* adsorbed CH3CHCH2 on Mo(110): RPBE//rev-vdW-DF2 (remark: the same calculation in rev-vdW-DF2 missed its lab check on binding energies) ΔG_ads (harmonic approximation, 200 °C, 10 Pa) 0.55 eV, ΔG_ads (harmonic approximation, 300 °C, 10 Pa) 0.83 eV, ΔG_ads (harmonic approximation, 400 °C, 10 Pa) 1.10 eV
* ZrCuSi [Pnma, #62], r2SCAN-optimized geometry with lattice parameters b < a < c: r²SCAN + SOC ρλ along the a axis at constant λ 14.0 ×10⁻¹⁶ Ω m², b-axis ρ₀λ figure of merit in the constant-mean-free-path approximation 24.0 ×10⁻¹⁶ Ω m², ρλ along the c axis at constant λ 24.7 ×10⁻¹⁶ Ω m², ρλ product (constant mean free path, from the direction-averaged conductivity) 19.5 ×10⁻¹⁶ Ω m²